[r2SCAN meta-GGA] RbHS in Cmcm, at 3 GPa: average volume per atom = 21.6 Å³ per atom
[r2SCAN meta-GGA] orthorhombic Al2CaSe4 in Cccm, #66: average volume per atom = 25.4 Å³ per atom